Calculated properties

Q: What does r2SCAN give for ordered AlSb0.5As0.5 [I-42d, no. 122]?
A: The binding energy E_b of the Frohlich hole polaron is 10 meV and the Fröhlich polaron binding energy E_p (electron) is 8 meV.

Task: estimate the r2SCAN result for orthorhombic YF3 [Pnma].
Answer: binding energy E_b of the Frohlich hole polaron 840 meV and Fröhlich polaron binding energy E_p (electron) 494 meV

Task: estimate the r2SCAN result for ordered WSe0.5S1.5 [Pm, no. 6].
Answer: binding energy E_b of the Frohlich hole polaron 0.3 meV and Fröhlich polaron binding energy E_p (electron) 0.2 meV

Q: What does r2SCAN give for ErBiSe3 [P2_1/m, no. 11]?
A: The binding energy E_b of the Frohlich hole polaron is 34 meV and the Fröhlich polaron binding energy E_p (electron) is 35 meV.